[r²SCAN-D4//ωB97X-D3(BJ)] the gas-phase dissociative electron attachment e⁻ + SnH3Br → SnH3 + Br⁻ (remark: not checked against measurements): thermodynamic threshold (T = 0 K) = 0.06 eV
[ωB97M-V//ωB97X-D3(BJ)] the gas-phase dissociative ionization e⁻ + HfCl2I → HfCl2⁺ + I + 2 e⁻ (remark: not checked against measurements): thermodynamic threshold (T = 0 K) = 11.09 eV
[B2GP-PLYP-D3(BJ)//ωB97X-D3(BJ)] the gas-phase dissociative electron attachment e⁻ + HfCl2(NEt2) → HfCl(NEt2) + Cl⁻ (remark: not checked against measurements; the spin-orbit correction may lower a closed shell slightly too much): thermodynamic threshold (T = 0 K) = 1.68 eV
[B2GP-PLYP-D3(BJ)//ωB97X-D3(BJ)] electron-impact dissociative attachment of SiClBr gas forming SiCl and Br⁻ (remark: not checked against measurements): thermodynamic threshold (T = 0 K) = 0.46 eV
[ωB97M-V//ωB97X-D3(BJ)] gas-phase ion-pair formation e⁻ + YCl2(NEtMe) → YCl2⁻ + NEtMe⁺ (rearranged) + e⁻ (remark: not checked against measurements): thermodynamic threshold (T = 0 K) = 7.40 eV
[ωB97M-V//ωB97X-D3(BJ)] Cl atom elimination from PbCl2 upon gas-phase electron capture to leave the PbCl⁻ anion (remark: not checked against measurements): thermodynamic threshold (T = 0 K) = 2.17 eV
[PBE0-D3(BJ)//ωB97X-D3(BJ)] dissociative (e,2e) ionization of gas-phase W(CO)4(N2) to N2⁺ and neutral W(CO)4 (remark: not checked against measurements): thermodynamic threshold (T = 0 K) = 16.83 eV
[r²SCAN-D4//ωB97X-D3(BJ)] the gas-phase dissociative electron attachment e⁻ + H2CS → HCS + H⁻ (remark: not checked against measurements): thermodynamic threshold (T = 0 K) = 3.05 eV
[PBE0-D3(BJ)//ωB97X-D3(BJ)] the gas-phase dissociative ionization e⁻ + TiHCl → TiH + Cl⁺ + 2 e⁻ (remark: not checked against measurements): thermodynamic threshold (T = 0 K) = 17.76 eV
[CCSD(T)//ωB97X-D3(BJ)] the gas-phase dissociative ionization e⁻ + Me2NNH2 → CH3NNH2 + CH3⁺ + 2 e⁻, parent molecule: 1,1-dimethylhydrazine: thermodynamic threshold (T = 0 K) = 12.52 eV
[B2GP-PLYP-D3(BJ)//ωB97X-D3(BJ)] gas-phase dissociative ionization e⁻ + CF3NO → CF2NO⁺ (much stretched) + F + 2 e⁻, parent molecule: trifluoronitrosomethane (remark: this method's mean absolute error is over its lab check's limit; a ground state's spin is unsure; DFT may falsely share the charge between the ion's pieces): thermodynamic threshold (T = 0 K) = 13.75 eV
[PBE0-D3(BJ)//ωB97X-D3(BJ)] gas-phase ion-pair formation e⁻ + TaF5(thf) → TaF4(thf)⁺ + F⁻ + e⁻, thf: tetrahydrofuran (remark: not checked against measurements): thermodynamic threshold (T = 0 K) = 8.94 eV
[r²SCAN-D4//ωB97X-D3(BJ)] the gas-phase dissociative ionization e⁻ + SiH2BrI → SiH2I⁺ + Br + 2 e⁻ (remark: not checked against measurements): thermodynamic threshold (T = 0 K) = 11.57 eV
[r²SCAN-D4//ωB97X-D3(BJ)] electron-impact dissociative attachment of InFBr gas forming InF and Br⁻ (remark: not checked against measurements): thermodynamic threshold (T = 0 K) = -1.83 eV
[CCSD(T)//ωB97X-D3(BJ)] I atom elimination from SeHI upon gas-phase electron capture to leave the SeH⁻ anion (remark: not checked against measurements): thermodynamic threshold (T = 0 K) = -0.47 eV
[CCSD(T)//ωB97X-D3(BJ)] the gas-phase ion-pair formation e⁻ + tmeda → CH2NMe2⁺ + CH2NMe2⁻ + e⁻, parent molecule: tetramethylethylenediamine (remark: not checked against measurements): thermodynamic threshold (T = 0 K) = 8.74 eV
[PBE0-D3(BJ)//ωB97X-D3(BJ)] the gas-phase dissociative ionization e⁻ + GaFBr → GaBr⁺ + F + 2 e⁻ (remark: not checked against measurements): thermodynamic threshold (T = 0 K) = 12.63 eV
[ωB97M-V//ωB97X-D3(BJ)] gas-phase dissociative ionization e⁻ + HtBu-amd → (CH3)2CNC(CH3)NHC(CH3)3 + CH3⁺ + 2 e⁻, parent molecule: N,N'-di-tert-butylacetamidine: thermodynamic threshold (T = 0 K) = 12.89 eV
[ωB97M-V//ωB97X-D3(BJ)] gas-phase dissociative ionization e⁻ + MoO2(OMe)2 → MoO2(OMe) + OCH3⁺ (rearranged) + 2 e⁻ (remark: not checked against measurements): thermodynamic threshold (T = 0 K) = 11.19 eV
[B2GP-PLYP-D3(BJ)//ωB97X-D3(BJ)] gas-phase dissociative ionization e⁻ + InH2(OSiMe3) → InH(OSiMe3) + H⁺ + 2 e⁻ (remark: not checked against measurements): thermodynamic threshold (T = 0 K) = 16.40 eV
[CCSD(T)//ωB97X-D3(BJ)] gas-phase ion-pair formation e⁻ + AlMe2(SMe) → AlMe2⁺ + SMe⁻ + e⁻ (remark: not checked against measurements): thermodynamic threshold (T = 0 K) = 8.34 eV
[B2GP-PLYP-D3(BJ)//ωB97X-D3(BJ)] gas-phase ion-pair formation e⁻ + FeCpCl(CO)2 → FeCl(CO)2⁺ + Cp⁻ + e⁻ (remark: not checked against measurements): thermodynamic threshold (T = 0 K) = 9.18 eV
[r²SCAN-D4//ωB97X-D3(BJ)] gas-phase dissociative electron attachment e⁻ + TaCl5(SMe2) → TaCl4(SMe2) + Cl⁻ (remark: not checked against measurements): thermodynamic threshold (T = 0 K) = 0.20 eV
[CCSD(T)//ωB97X-D3(BJ)] electron-attachment-induced OH loss from gas-phase SO2(OH) giving SO2⁻ (remark: not checked against measurements): thermodynamic threshold (T = 0 K) = -0.03 eV